With HSE, we obtain for a monoclinic CrTi₂Te₄(110) slab (space group C2/m, monoclinic) (3.6 Å film) a maximum spin magnetic moment on a single atom of 3.915 Bohr magnetons.
With PET-OMAD-S (machine-learned potential), we obtain for a trigonal InAlBP₃(112̄0) slab (space group P3m1, trigonal) (7.4 Å film) a surface formation energy of 0.51 J/m^2.
With GGA-PBEsol, we obtain for Sc incorporated on the Nb sublattice in tetragonal TiTaNb₂Co₈ (space group P4̄m2, tetragonal) (1 in 4) (remark: doubtful) a total magnetization of the cell of 4.559 Bohr magnetons.
Calculations on orthorhombic FeAgCuO₄ (space group Imma, orthorhombic) with GGA-PBEsol yield a density of electronic states g(E) within roughly 0.4 eV on either side of the Fermi level of 0.499 states/eV per atom, a spin polarization near the Fermi level of -42.84 % and a maximum spin magnetic moment on a single atom of 1.837 Bohr magnetons.
With WC, we obtain for Sr incorporated on the Lu sublattice in M'-LuTaO₄ (1 in 4) a theoretical maximum gap around the Fermi energy of 4.111 eV and a theoretical gap between the highest occupied and lowest unoccupied levels of 0.000 eV.
With HSE, we obtain for an orthorhombic VRh(100) slab (space group Cmmm, orthorhombic) (8.6 Å film) a density of electronic states g(E) within roughly 0.2 eV on either side of the Fermi level of 0.652 states/eV per atom.
Calculations on the (010) surface of RbAu2PSe4 (space group I222) (12.0 Å film) with HSE yield an E_vac − E_CBM of 3.21 eV.
With r2SCAN+D3(BJ), we obtain for a neutral Br interstitial in PbBrI (space group R-3m) (24-atom cell) a total magnetization of the cell of 1 Bohr magnetons and a maximum spin magnetic moment on a single atom of 0.266 Bohr magnetons.
Calculations on rhombohedral MgIn₂HfO₆ (space group R3, rhombohedral) with r²SCAN yield a cell length a of 5.390 Å and a length of lattice vector c of 14.41 Å.
With PET-MAD-S 1.6 (machine-learned potential), we obtain for a hexagonal PdAu₃Cu₂In₃(101̄0) slab (space group P6̄2m, hexagonal) (6.6 Å film) a surface formation energy of 1.04 J/m^2.
Calculations on a hexagonal Ti₂InN(101̄0) slab (space group P6₃/mmc, hexagonal) (7.9 Å film) with r²SCAN yield a work function φ of 3.72 eV.
With TM, we obtain for an orthorhombic RbInPo(001) slab (space group Cmcm, orthorhombic) (11.0 Å film) an ionization energy of 3.39 eV.
Calculations on a neutral Sn self-interstitial in hexagonal La₃IrPd₂Sn₃ (space group P6̄2m, hexagonal) (27-atom cell, from the pure elements) with GGA-PBEsol yield a formation energy E_f of 2.52 eV.
With GGA-PBEsol, we obtain for Cs2AsF5 (space group I4mm) a B_0 of 17 GPa.
With AM05, we obtain for a neutral In self-interstitial in tetragonal InAl₆P₇ (space group I4̄m2, tetragonal) (28-atom cell) a theoretical gap between the highest occupied and lowest unoccupied levels of 0.000 eV.
With r²SCAN, we obtain for a (010)-oriented film of Ti₅TaCo₆ (about 12 Å thick ({110} on the underlying cubic axes), with Ni for the outermost Co) (remark: doubtful) a work function φ of 4.24 eV.
With HSEsol+SOC, we obtain for a (001)-oriented film of Y₂PtSi (about 7 Å thick (on the ordered crystal's own axes), with Sc for the outermost Y) a work function φ of 3.23 eV.
Calculations on a neutral Si-on-Ge antisite (site 1 of 7) in monoclinic SnGe₇Si₄ (space group Pm, monoclinic) (24-atom cell) with revTPSS yield a theoretical gap between the highest occupied and lowest unoccupied levels of 0.054 eV.
Calculations on Ti incorporated on the Sc sublattice in cubic ScRhZn₄ (space group F4̄3m, cubic) (1 in 4) with PBEsol+DMFT yield a maximum long-time d-shell magnetic moment in the paramagnetic phase of 0.969 Bohr magnetons and a largest unscreened (instantaneous) d-shell local moment of 1.866 Bohr magnetons.
Calculations on Al incorporated on the B sublattice in hR24-WB₃ (space group R3̄m, rhombohedral) (1 in 24) with PET-MAD-S 1.6 (machine-learned potential) yield a substitution energy of 3.97 eV.
Calculations on a neutral Co vacancy (next to 8 Co and 4 Ru) in Ru3Co5 (space group Cmm2) (32-atom cell) with r²SCAN yield a density of electronic states g(E) within roughly 0.4 eV on either side of the Fermi level of 1.109 states/eV per atom, a spin polarization near the Fermi level of -15.47 %, a total magnetization of the cell of 36.23 Bohr magnetons and a maximum spin magnetic moment on a single atom of 1.968 Bohr magnetons.
With HISS+SOC, we obtain for a monoclinic Na₂TlAs(010) slab (space group P2₁/m, monoclinic) (6.8 Å film) an ionization energy of 3.88 eV.
Calculations on a paramontroseite VO₂(100) slab (9.3 Å film) with r²SCAN yield a density of electronic states g(E) within roughly 0.2 eV on either side of the Fermi level of 0.303 states/eV per atom, a spin polarization near the Fermi level of 100 % and a maximum spin magnetic moment on a single atom of 1.065 Bohr magnetons.
Calculations on S substituting for Cl (site 2 of 2) in RbCl (space group R3m) (1 in 14) with r2SCAN+D4 yield a total magnetization of the cell of 1 Bohr magnetons and a maximum spin magnetic moment on a single atom of 0.862 Bohr magnetons.